Simulation summary

Ge2LaRu2Si4Y in Amm2, No. 38
functional: DFT (PBEsol)
density of states within about 0.2 eV of the Fermi level: 0.369 states/eV per atom